{"compound": "gas-phase unimolecular decomposition of the CClBr cation to CCl + Br⁺", "method": "ωB97M-V//ωB97X-D3(BJ)", "remark": "not checked against measurements", "reaction energy for dissociation at 0 K [eV]": 5.30}
{"compound": "bare TiN(100) surface", "system": "F atom (bonded to W, and to Ti of the surface; one of 4 alike) of intact adsorbed WF6, coverage 0.86 × 10¹⁴ cm⁻²", "method": "r2SCAN ΔSCF on r2SCAN+rVV10 geometries", "remark": "not checked against measurements", "F 1s binding energy shift relative to F bonded to W in gas-phase WF6 (work function of the adsorbate-free surface added) [eV]": -5.93, "initial-state contribution to the F 1s core-level shift relative to F bonded to W in gas-phase WF6, with the work function of the adsorbate-free surface added [eV]": -3.28, "F 1s final-state shift (screening part only) vs. W-bonded F in WF6(g), after adding the adsorbate-free surface work function [eV]": -2.65}
{"compound": "dissociative electron capture by gaseous RuO2F to give RuOF⁻ and atomic oxygen", "method": "B2GP-PLYP-D3(BJ)//ωB97X-D3(BJ)", "remark": "not checked against measurements; a ground state's spin is unsure", "thermochemical reaction threshold ΔE(0 K) [eV]": 3.19}
{"compound": "Al-terminated D022 Al3Nb(101) with a flat, clean surface", "system": "cleavage plane chosen to leave the surface layer 0.88 Å above the adjacent (Nb) layer, primitive (1×1) cell", "method": "r2SCAN + Boltzmann transport", "remark": "this method missed its lab check on pure metals", "diffuse scattering fraction 1 - p (0 for specular scattering)": 0.480, "direction-averaged (ρ − ρ_bulk)·d per surface of a thick film [μΩ cm nm]": 72.67, "(ρ_film − ρ0)·t/2 for a thick film with two identical surfaces, j ∥ [010] [μΩ cm nm]": 32.42, "(ρ_film − ρ0)·t/2 for a thick film with two identical surfaces, j ∥ [10-1] [μΩ cm nm]": 112.93, "diffuse scattering fraction 1 - p before relaxation (0 for specular scattering)": 0.475, "Δρ·d per surface, thick-film limit, p = 0 [μΩ cm nm]": 151.43}
{"compound": "the gas-phase dissociation W(CO)5(OH2) → W(CO)4(OH2) + CO", "method": "PBE0-D3(BJ)//ωB97X-D3(BJ)", "remark": "not checked against measurements", "ΔE_diss(0 K) [eV]": 1.78}
{"compound": "one Ag atom on a freestanding ML h-BN membrane with a single B-site vacancy (V_B)", "method": "rev-vdW-DF2 on r2SCAN+rVV10 geometries", "remark": "the same calculation in r2SCAN+rVV10 missed its lab check", "binding strength at the deepest site, measured from the isolated atom (positive if bound) [eV]": 3.71, "ETS − E_free atom for penetration through the sheet [eV]": -2.55, "most favourable site energy, adatom on the perfect sheet taken as zero [eV]": -3.54, "energy relative to an adatom on the pristine sheet at the transition state for passing through [eV]": -2.37}
{"compound": "OsO2", "space_group": "P42/mnm", "system": "r2SCAN structure", "method": "PBEsol + Boltzmann transport with a constant mean free path", "remark": "not checked against measurements", "transverse orbital magnetoresistance Δρ/ρ at Bλ = 100 T nm (averaged over three axes) [%]": 1.4, "transverse orbital magnetoresistance Δρ/ρ at Bλ = 1000 T nm (averaged over three axes) [%]": 34, "orbital Δρ/ρ (B ∥ I, three-axis average, Bℓ = 100 T nm) [%]": 1.1, "orbital Δρ/ρ (B ∥ I, three-axis average, Bℓ = 1000 T nm) [%]": 18}
{"compound": "I atom transfer from adsorbed SiI2CH2CHCH2 to the Si-terminated CoSi2(111) surface, leaving SiICH2CHCH2*", "method": "optB88-vdW//rev-vdW-DF2", "remark": "not checked against measurements", "ΔEr (each adsorbed species calculated separately) [eV]": -0.26}
{"compound": "amorphous Si36N22C28H54 (SiCN:H, [H] = 39 at.%)", "system": "reaction Si-C + H2S → Si-SH + H-C of one molecule with one Si-C bond, at one 1.89 Å bond picked for a low transition state and for a low product, with the attacked Si bonded to 1 H, 1 N and 2 C, and the leaving C to 1 H and 3 Si at angles of 90°, 110° and 146° to the bond", "method": "PBE0-D3(BJ) on r2SCAN+rVV10 geometries", "remark": "the same calculation in r2SCAN+rVV10 missed its lab check on reaction energies; the glass is a bond-switching model", "reaction energy relative to the gas-phase molecule and the pristine glass (negative = exothermic) [eV]": -1.75}
{"compound": "reduced-density amorphous InGaZnO4 (ρ = 5.24 g cm⁻³)", "system": "O vacancy (charge +1; the missing O was bonded to 1 Ga and 2 Zn; nearest metals Ga at 1.9 Å, Zn at 2.3 Å, Zn at 2.3 Å, Zn at 3.1 Å and In at 3.7 Å)", "method": "DFT-HSE06", "remark": "not checked against measurements; a learned potential made the glass", "energy with respect to the mean of the two adjacent charge states (positive means this state is never stable) [eV]": 0.37}
{"compound": "gaseous PH2I", "system": "name: iodophosphine", "method": "B2GP-PLYP-D3(BJ)//ωB97X-D3(BJ)", "remark": "not checked against measurements", "adiabatic IP [eV]": 9.13, "vertical electron affinity [eV]": 0.02, "adiabatic electron affinity EA_ad [eV]": 1.18, "anion vertical electron detachment energy (VEDE) [eV]": 2.25}
{"compound": "the reaction Al(C2H5)3I* + TiI3* → Al(C2H5)2I* + Ti(C2H5)I3* on Al-terminated γ-TiAl(110)", "method": "RPBE//rev-vdW-DF2", "remark": "may include the slab's own magnetism; the program warned about an electronic state; only an estimate, as no saddle converged", "activation energy relative to the separately adsorbed reactants [eV]": 0.62}
{"compound": "amorphous MoO3 slab with a surface OH density of 4.1 per nm², modeling the native oxide on molybdenum", "system": "reaction C3H9Si* + H2O → C3H10OSi + H* at a full inhibitor layer of (dimethylamino)trimethylsilane (bound by SiMe3(NMe2) + H* → SiC3H9* + C2H7N; 2.7 per nm²), A = 1.46 nm², P = 10 Pa", "method": "transition-state theory on optB88-vdW//r2SCAN+rVV10", "remark": "r2SCAN+rVV10 missed its lab check on layers' densities and losses; an approximate top, which may be no true saddle; one patch of a glass that a learned potential made; with estimated vibrations", "log10 of the first-order rate constant for reaction of the adsorbed species, in s⁻¹, at 250 °C": 0.2}
{"compound": "a-HfO2 (6.7 OH/nm²)", "system": "reaction O-[C3H9Si]* + Ru(EtCp)2 → O-Ru(EtCp)* + [C3H9Si]EtCp (Ru(EtCp)2 = bis(ethylcyclopentadienyl)ruthenium) at a full inhibitor layer of (dimethylamino)trimethylsilane (bound by SiMe3(NMe2) + H* → SiC3H9* + C2H7N; 2.5 per nm²), A = 1.19 nm², P = 10 Pa", "method": "transition-state theory on ωB97M-V//r2SCAN+rVV10", "remark": "not checked against measurements; from a constrained structure, not a true saddle; one patch of a glass that a learned potential made; the final products' energy is unknown; with estimated vibrations", "log10 of the net rate per site in s⁻¹ at 150 °C, for this reaction in the absence of competing ones": -52.2, "log10 of the net rate per site in s⁻¹ at 250 °C, for this reaction in the absence of competing ones": -42.6, "log10 of the net rate per site in s⁻¹ at 350 °C, for this reaction in the absence of competing ones": -36.1}
{"compound": "polar o-HfO2 with 3.12% of the cations replaced by Ce", "system": "unstressed, one Hf31CeO64 SQS, +P to −P along the lowest unconstrained path located, 32 f.u. switched", "method": "DFT-r2SCAN", "remark": "not checked against measurements", "ferroelectric switching energy barrier [meV per formula unit]": 65.5}
{"compound": "hcp Ti(0001) / Al-terminated θ-CuAl2(110) junction", "system": "bottom-to-top order, commensurate at 3:1 surface unit cells, ≤3% strain, close-packed directions aligned", "method": "DFT-r2SCAN", "remark": "an idealized interface", "interfacial layer separation between the bottom Ti and the top CuAl2 [angstrom]": 2.06, "closest Ti–Al contact across the lower Ti/upper CuAl2 interface [angstrom]": 2.68, "closest Ti–Cu contact across the lower Ti/upper CuAl2 interface [angstrom]": 2.78}